{"compound": "MoGeSi", "space_group": "P4/nmm", "method": "GGA-PBEsol", "remark": "without LO-TO splitting", "highest Γ-point phonon frequency [1/cm]": 492}
{"compound": "Mo-Rh-Zn compound MoRh3Zn2", "space_group": "P4/mmm", "method": "PET-OMAD-S (machine-learned potential)", "remark": "without LO-TO splitting", "highest Γ-point phonon frequency [1/cm]": 240}
{"compound": "Fe-Co-Ni compound FeCo4Ni7", "space_group": "P-1", "method": "MEAM (force field)", "remark": "without LO-TO splitting", "highest Γ-point phonon frequency [1/cm]": 305}
{"compound": "CdHg4ZnS6 (cadmium mercury zinc sulfide)", "space_group": "Cm", "method": "Stillinger-Weber (force field)", "remark": "without LO-TO splitting", "highest Γ-point phonon frequency [1/cm]": 411}
{"compound": "Ir2CoGe4 (iridium cobalt germanide)", "space_group": "C2/m", "method": "SevenNet-l3i5 (machine-learned potential)", "remark": "without LO-TO splitting", "highest Γ-point phonon frequency [1/cm]": 286}
{"compound": "ZrTiSe2Te2", "space_group": "P2/m", "method": "LDA", "remark": "without LO-TO splitting", "highest Γ-point phonon frequency [1/cm]": 268}
{"compound": "Sn2InSbSe5", "space_group": "Cmc2_1", "method": "r2SCAN+rVV10", "remark": "without LO-TO splitting", "highest Γ-point phonon frequency [1/cm]": 243}
{"compound": "CaNi4Ge6 (calcium nickel germanide)", "space_group": "I-42m", "method": "GGA-PBEsol", "remark": "without LO-TO splitting", "highest Γ-point phonon frequency [1/cm]": 312}
{"compound": "SrMnTeO6", "space_group": "P312", "method": "GGA-PBEsol", "remark": "without LO-TO splitting", "highest Γ-point phonon frequency [1/cm]": 672}
{"compound": "Ba2P", "space_group": "Fd-3m", "method": "PET-OMAD-S (machine-learned potential)", "remark": "without LO-TO splitting", "highest Γ-point phonon frequency [1/cm]": 224}
{"compound": "ordered W0.5Mo0.5Pt2", "space_group": "P4/mmm", "method": "PET-OMAD-S (machine-learned potential)", "remark": "without LO-TO splitting", "highest Γ-point phonon frequency [1/cm]": 234}
{"compound": "Ti2NbB4 (titanium niobium boride)", "space_group": "Immm", "method": "GGA-PBEsol", "remark": "without LO-TO splitting", "highest Γ-point phonon frequency [1/cm]": 797}
{"compound": "Mn2AlSi", "space_group": "P4/mmm", "method": "GGA-PBEsol", "remark": "without LO-TO splitting", "highest Γ-point phonon frequency [1/cm]": 359}
{"compound": "HfSnS4 (hafnium tin sulfide)", "space_group": "Pmc2_1", "method": "PET-OMAD-S+D3(BJ) (machine-learned potential)", "remark": "without LO-TO splitting", "highest Γ-point phonon frequency [1/cm]": 349}
{"compound": "Mg2Al2Se3Te2", "space_group": "P-3m1", "method": "MACE-MPA-0+D3(BJ) (machine-learned potential)", "remark": "without LO-TO splitting", "highest Γ-point phonon frequency [1/cm]": 457}
{"compound": "Zr3TaC2N2", "space_group": "R-3m", "method": "PET-OMAD-S (machine-learned potential)", "remark": "without LO-TO splitting", "highest Γ-point phonon frequency [1/cm]": 661}